{"compound": "Ti3TaCo8", "space_group": "#115", "method": "DFT (r2SCAN)", "remark": "doubtful: it includes the strain energy of another functional's geometry", "heat of formation [eV per atom]": -0.18}
{"compound": "hexagonal YGaO3", "space_group": "#185", "method": "hybrid DFT (HSE06)", "heat of formation [eV per atom]": -2.86}
{"compound": "Li4SiGeS6", "space_group": "#8", "method": "DFT (PBEsol)", "heat of formation [eV per atom]": -0.97}
{"compound": "BaLaCuS3", "space_group": "P21/m", "method": "DFT (r2SCAN)", "heat of formation [eV per atom]": -1.97}
{"compound": "HfNi2Te3", "space_group": "C2/m", "method": "PET-OMat-S (machine-learned potential)", "heat of formation [eV per atom]": -0.45}
{"compound": "ordered Hf0.5Zr0.5N", "space_group": "#12", "method": "DFT (PBEsol)", "heat of formation [eV per atom]": -1.94}
{"compound": "MoSi3C4", "space_group": "#25", "method": "BEEF-vdW", "heat of formation [eV per atom]": 0.10}
{"compound": "Ti4Ni2P3", "space_group": "#38", "method": "MACE-MPA-0 (machine-learned potential)", "heat of formation [eV per atom]": -1.05}
{"compound": "Cs2UI6", "space_group": "P-3m1", "method": "DFT (PBEsol)", "heat of formation [eV per atom]": -1.34}
{"compound": "TiNiCo6", "space_group": "#225", "method": "MACE-MPA-0 (machine-learned potential)", "heat of formation [eV per atom]": -0.08}
{"compound": "ZrAu2Al2", "space_group": "#129", "method": "DFT (LDA)", "remark": "doubtful: it includes the strain energy of another functional's geometry", "heat of formation [eV per atom]": -0.56}
{"compound": "Ba4Mg4PbGe3", "space_group": "#107", "method": "rSCAN", "remark": "doubtful: it includes the strain energy of another functional's geometry", "heat of formation [eV per atom]": -0.62}
{"compound": "TaMo2B2", "space_group": "#127", "method": "TM", "heat of formation [eV per atom]": -0.53}
{"compound": "ScGeSe3", "space_group": "#36", "system": "sheet, number of layers: 1", "method": "DFT (LDA)", "remark": "doubtful: it includes the strain energy of another functional's geometry", "heat of formation [eV per atom]": -0.88}
{"compound": "ZrIr2Si", "space_group": "#63", "method": "r2SCAN+SOC", "heat of formation [eV per atom]": -1.00}
{"compound": "Mg5Hf3", "space_group": "P4/mmm", "method": "DFT (PBEsol)", "heat of formation [eV per atom]": 0.02}
{"compound": "Ag4Cd2Si2SeSTe6", "space_group": "#1", "method": "DFT (PBEsol)", "heat of formation [eV per atom]": -0.17}
{"compound": "In4AlSb5", "space_group": "I-4m2", "method": "DFT (r2SCAN)", "heat of formation [eV per atom]": -0.24}
{"compound": "Ca3La4", "space_group": "#139", "method": "MACE-MPA-0 (machine-learned potential)", "heat of formation [eV per atom]": 0.02}
{"compound": "Ga2AlP3", "space_group": "#21", "method": "PET-OMAD-S (machine-learned potential)", "heat of formation [eV per atom]": -0.45}
{"compound": "NbPt2Pd6", "space_group": "C2/m", "method": "r2SCAN+SOC", "heat of formation [eV per atom]": -0.33}
{"compound": "FrLi2P", "space_group": "#59", "method": "mBEEF", "heat of formation [eV per atom]": -0.64}
{"compound": "Cd2MgZn5Te8", "space_group": "#8", "method": "SCAN", "remark": "doubtful: it includes the strain energy of another functional's geometry", "heat of formation [eV per atom]": -0.53}
{"compound": "Mn3Fe6Si2Ge", "space_group": "#71", "method": "DFT (PBEsol)", "heat of formation [eV per atom]": -0.33}